Calculations on the gas-phase reaction SnF2 → SnF + F with PBE0-D3(BJ) yield a length of the Sn-F bond to the dissociating ligand before dissociation of 1.934 angstrom, a sum of Wiberg-Mayer bond orders to the leaving ligand of 0.67, a reciprocal of the compliance constant of the bond that breaks of 339 N/m, a Bader charge of the leaving ligand in the reactant of -0.74 e and a vertical electronic dissociation energy (unrelaxed fragments) of 514 kJ mol⁻¹.
With optB88-vdW//rev-vdW-DF2, we obtain for dissociation of adsorbed N₂ into 2 adsorbed N atoms on Ru(101̄1) (remark: not checked against measurements) a surface reaction energy ΔE, each adsorbate in its own cell of -1.35 eV.
With HISS, we obtain for substitutional N on the O site in amorphous In-Zn-O (In:Zn = 5:1) (at an O site with original bond lengths of 1.87 and 1.91 Å (Zn–O) and 2.03 Å (In–O)) (remark: a learned potential made the glass; not checked against measurements, and a related check on crystals missed; one site in one model) an O vacancy filling energy relative to ½N₂ (q = 0 empty, q = -1 filled, E_F at the CBM, negative if exothermic) of 1.15 eV and an O vacancy filling energy relative to ½N₂ (q = +2 empty, q = -1 filled, E_F at the CBM, negative if exothermic) of 0.91 eV.
Calculations on the reaction O-H* + MoCl5 → O-MoCl4* + HCl at a full inhibitor layer of (dimethylamino)trimethylsilane (bound by SiMe3(NMe2) + H* → SiC3H9* + C2H7N; 3.9 per nm²), less one molecule per cell, on amorphous Ta₂O₅ with 4.7 OH per 100 Å² of surface (1.27 nm² surface unit cell) with optB88-vdW//r2SCAN+rVV10 (remark: not checked against measurements; a product has no bond to the surface, and might desorb; a surface atom is drawn up, over an unknown barrier; one patch of a glass that a learned potential made; the slab has a lower form) yield a ΔE, separated reactants → separated products of 0.70 eV.
Calculations on the band of the symmetric As-H stretch of AsH2 bonded to Ge (one mode per cell) at the reacting site after the step AsH3(g) → AsH2* + H* (at the two atoms of one dimer (bare Ge and bare Ge)) on Si(001)-(2×1) surface terminated with hydrogen except at the reaction site (2.4 nm² supercell) with r2SCAN+rVV10 (remark: the product may have lower forms) yield a harmonic frequency of 2151 cm^-1, a 0→1 transition wavenumber (Morse oscillator estimate) of 2073 cm^-1 and a harmonic freq. (deuterated, H → D) of 1531 cm^-1.
Calculations on a Ga–vacancy defect pair (Ga_Zn–V_O) in ZnGaInO₄ in P2/m, monoclinic (cation-ordered structure, O site coordinated by 2 Ga + 2 Zn, average distance 1.99 Å, total magnetic moment 1 μB for q = +2 and 0 μB for q = +1, metastable configuration for q = +2) with DD-r2SCAN (remark: one charge is never the lowest (negative U); the pair isn't bound at some charges; such barriers missed their lab check, and real ones can be far lower) yield a classical barrier for electron capture at charge state +2 (configuration-coordinate diagram) of 0.12 eV, a Marcus barrier for electron capture in charge state +2 of 0.04 eV, a classical hole-capture energy barrier from the crossing of the configuration-coordinate curves, initial charge +1 of 0.19 eV and a hole capture barrier from Marcus theory (initial charge state +1) of 0.21 eV.
With r2SCAN-D4//ωB97X-D3(BJ), we obtain for the gas-phase dissociative electron attachment e⁻ + AsEt3 → AsEt2 + C2H5⁻ (remark: not checked against measurements) a 0 K thermochemical threshold energy of 2.82 eV.
Calculations on wurtzite ZnO with 16.7% Li and 16.7% In on the cation sublattice (zero external stress, random alloy modelled by one Zn₃₂Li₈In₈O₄₈ SQS) with PBEsol (remark: the same calculation in r2SCAN+rVV10 missed its lab check; the gap is narrow, which makes responses unsure) yield a high-frequency dielectric constant perpendicular to the c axis of 5.57 and a high-frequency dielectric constant parallel to the c axis of 5.78.
Calculations on interstitial F in RhAl in Pm-3m (under 1 bar of F2, if no compound forms) with PBEsol on rescaled r2SCAN geometries (remark: not checked against measurements) yield a log10 of the fluorine solubility (atoms per host atom) at 100 °C of -19.0, a log10 of the fluorine solubility (atoms per host atom) at 400 °C of -12.4 and a log10 of the fluorine solubility (atoms per host atom) at 800 °C of -9.2.
With HSE06, we obtain for interstitial Rh in monoclinic HfO2 in P21/c (net spin 0 μB at charge +3 and 1 μB at charge +2) (remark: a lower electronic state was found; such values missed their lab check) a free-to-bound emission linewidth at 0 K (electron capture in charge state +3) of 0.66 eV.
Calculations on gaseous RuCl3Br (name: bromotrichlororuthenium) with ωB97X-D3(BJ) (remark: a ground state's spin is unsure) yield a zero-point energy correction of 0.131 eV, an ω_min (harmonic) of 81 cm^-1 and a highest harmonic frequency of 456 cm^-1.
Calculations on Ca-Zr co-doped h-BN-like AlN (25% Ca, 25% Zr of cation sites), constrained to be planar (zero external stress, random alloy modelled by one Al₂₄Ca₁₂Zr₁₂N₄₈ SQS) with HSE06 on r2SCAN+rVV10 geometries (remark: this method missed its lab check) yield a computed VBM–CBM gap (counting any defect levels) of 1.79 eV.
With r2SCAN, we obtain for an O atom (bonded to 2 Ga and 1 Zn; to 2 Ga and 2 Zn without the defect; 2.34 Å from the defect) at interstitial H (charge +1; as a hydroxyl; nearest metals Zn at 2.5 Å, Zn at 2.5 Å, Zn at 2.7 Å, Zn at 2.9 Å and Zn at 3.2 Å) in amorphous Ga-Zn oxide (Ga:Zn = 1:2) (remark: such values missed their lab check; a learned potential made the glass; includes a lasting rearrangement of the glass; the sign means little, as η is near 1) an electric quadrupole coupling constant C_Q of the O-17 nucleus of -3.52 MHz and an EFG tensor asymmetry of 0.96.
With r2SCAN, we obtain for Mg-doped wurtzite ZnO with Mg on 33.3% of cation sites ((0001) film, 0% epitaxial strain, one Zn₃₂Mg₁₆O₄₈ SQS supercell) (remark: the same calculation in HSE06 missed its lab check) a computed VBM–CBM gap (counting any defect levels) of 2.07 eV.
Calculations on the surface reaction W(CH₃)₅_ads → W(CH₃)₄_ads + CH₃_ads on tetragonal WSi₂(112), Si termination with harmonic transition-state theory on optB88-vdW//rev-vdW-DF2 (remark: the same calculation in rev-vdW-DF2 missed its lab check on barriers; further bonds break past the saddle) yield a log10(k_1/s⁻¹), forward step, T = 200 °C of 13.0, a log10(k_1/s⁻¹), forward step, T = 300 °C of 13.1, a log10(k_1/s⁻¹), forward step, T = 400 °C of 13.1 and a log10 of the reverse rate constant in s⁻¹ at 300 °C, per site at unit coverages of -7.3.
With LDA, we obtain for ZrO₂:Y,Sc (P21/c monoclinic), Y on 3.12% and Sc on 3.12% of cation sites, compensating vacancies on 1.56% of O sites (zero external stress, random alloy modelled by one Zr₃₀YScO₆₃ SQS) (remark: not checked against measurements) a total energy difference with respect to the polar Pca2_1 polymorph of -35.5 meV per formula unit.
With scalar-relativistic r2SCAN, we obtain for a single gas-phase pair of neutral Ni and Sr atoms (sign convention: + for a positive Sr end, state: lowest found) a dipole at 0.6 Å internuclear separation of 2.24 D, a dipole at 0.7 Å internuclear separation of 1.12 D, a dipole at 0.8 Å internuclear separation of 1.90 D, a dipole at 0.9 Å internuclear separation of 3.01 D, a dipole at 1 Å internuclear separation of 3.75 D and a dipole at 1.1 Å internuclear separation of 4.19 D.
With PW6B95-D3(BJ)//ωB97X-D3(BJ) (ωB97X-V for some structures), we obtain for the gas-phase oxidative addition Ru(cymene) + H2 → RuH2(cymene) (cymene: p-cymene) (remark: the same calculation in ωB97M-V missed its lab check on transition metals' reaction enthalpies) a heat of reaction ΔH at 298 K of -131.7 kJ mol⁻¹.
With HSE06 on r2SCAN+rVV10 geometries, we obtain for Y-doped polar orthorhombic HfO₂ (Pca2₁) with Y on 12.5% of cation sites and charge-compensating vacancies on 3.12% of O sites ((001) film, 0% epitaxial strain, one Hf₂₈Y₄O₆₂ SQS supercell) (remark: not checked against measurements) a computed VBM–CBM gap (counting any defect levels) of 5.43 eV.
Calculations on Ni₉LaSi₂ in I4₁/amd, tetragonal (after r2SCAN structural relaxation) with HSE06 + Boltzmann transport with a constant mean free path (remark: not checked against measurements) yield a transverse orbital magnetoresistance Δρ/ρ at Bλ = 100 T nm (averaged over three axes) of 3.7 %, a transverse orbital magnetoresistance Δρ/ρ at Bλ = 1000 T nm (averaged over three axes) of 73 %, an orbital Δρ_∥/ρ_0 averaged over three axes at Bℓ = 100 T·nm of 1.8 % and an orbital Δρ_∥/ρ_0 averaged over three axes at Bℓ = 1000 T·nm of 21 %.
Calculations on a F–H defect pair (F_N–Hᵢ) in GaN (charge +1, atom: N with 4 Ga at 1.91 to 1.97 Å, 3.3 Å from the defect) with PBEsol ΔSCF on r2SCAN geometries (remark: such values missed their lab check) yield a N 1s binding energy shift with respect to the pristine bulk of 0.62 eV.
With r2SCAN+rVV10//rev-vdW-DF2, we obtain for the elementary step MoO₂Br₂* + Al* → MoO₂Br* + AlBr* on Mo(321) (remark: this method puts whole depositions too far uphill) a surface reaction energy ΔE, each adsorbate in its own cell of -0.14 eV.
With ωB97M-V//ωB97X-D3(BJ), we obtain for the gas-phase dissociative ionization e⁻ + MeCN → CN⁺ + CH3 + 2 e⁻ (parent molecule: acetonitrile) a 0 K thermochemical threshold energy of 19.38 eV.
Calculations on the gas-phase dissociative ionization e⁻ + TiCl4(AsH3) → TiCl4 + AsH3⁺ + 2 e⁻ with PBE0-D3(BJ)//ωB97X-D3(BJ) (remark: not checked against measurements) yield a 0 K thermochemical threshold energy of 9.81 eV.
With DD-r2SCAN, we obtain for C on N's site next to Ge on Al's site in wurtzite AlN in P63mc (in its lowest form at each charge) (remark: not checked against measurements) a relaxation volume ΔV_rel of the 0 charge state of 4.0 Å^3, a slope of the defect formation energy versus biaxial strain in the (001) plane (tensile positive) for charge state 0 of -71 meV/%, a dE_f/dε for uniaxial stress ∥ [100] (ε > 0 in tension, q = 0, min. over orientations) of -26 meV/% and a dE_f/dε for uniaxial stress ∥ [100] (ε > 0 in tension, q = 0, max. over orientations) of -23 meV/%.
Calculations on La₄Si₄I₃ in C2/m, monoclinic (structure optimized with r2SCAN, axes chosen so that a > c > b) with r2SCAN+SOC (remark: without dispersion, so weakly bound layers or chains may lie too far apart) yield an average Fermi velocity of 4.05 ×10⁵ m/s.
Calculations on Lu-doped wurtzite AlN with Lu on 8.33% of cation sites (biaxially strained (-3%) (0001) film, single Al₄₄Lu₄N₄₈ SQS, coherent polarization reversal through the layered hexagonal phase) with LDA (remark: the same calculation in r2SCAN+rVV10 missed its lab check; real films switch at far lower fields) yield an E_c,int from the path's maximum slope, forward direction of 49.2 MV/cm and an intrinsic E_c from the steepest slope of the path (backward) of 49.2 MV/cm.
Calculations on the gas-phase reaction Te(NH2)2 → Te(NH2) + NH2 with a collision-limit estimate on CCSD(T)//PBE0-D3(BJ) (remark: not checked against measurements) yield an upper-bound log10 k(p→∞) at 200 °C, with k in s⁻¹ of -7.0, an upper-bound log10 k(p→∞) at 300 °C, with k in s⁻¹ of -2.6 and an upper-bound log10 k(p→∞) at 400 °C, with k in s⁻¹ of 0.4.
With ωB97X-D3(BJ), we obtain for the gas-phase insertion pathway from MoO₂F₂ + SiH₂ to MoO₂(SiH₂F)F a r(Mo–F) of the reacting bond in the first reactant of 1.84 angstrom, a Mayer's bond order for the reacting molybdenum-fluorine bond in the first-listed reactant of 0.82 and a Hirshfeld stockholder charge of the first reactant's molybdenum atom of 1.10 e.
With HSE06 on r2SCAN geometries, we obtain for a Zn atom (bonded to 4 O; 3.28 Å from the defect) at an O vacancy holding one H (charge -1; as H on metal; the missing O was bonded to 2 In and 1 Ga; nearest metals Ga at 1.6 Å, In at 1.9 Å, In at 2.3 Å, In at 3.2 Å and Zn at 3.3 Å) in a-In–Ga–Zn–O with cation ratio In:Ga:Zn = 1:2:1 (remark: such values missed their lab check; a learned potential made the glass; metals trap two of the electrons, and in HSE06 such forms are almost never as stable as charge +1) an electric quadrupole interaction constant C_Q(⁶⁷Zn) of -23.4 MHz.
With HSE06, we obtain for Dy-doped wurtzite AlN with Dy on 25% of cation sites (fully relaxed, single Al₃₆Dy₁₂N₄₈ SQS, single domain) (remark: not checked against measurements) an e33 piezoelectric coefficient of 1.83 C/m2, an e31 piezoelectric coefficient of -0.73 C/m2, an e15 piezoelectric coefficient of -0.39 C/m2 and a piezoelectric stress constant e31,f of a clamped thin film of -1.54 C/m2.
With ωB97M-V//ωB97X-D3(BJ), we obtain for HfCl₄(NH₃)⁻(g) → HfCl₃(NH₃)(g) + Cl⁻(g) (remark: not checked against measurements) a fragmentation energy at 0 K of 2.38 eV.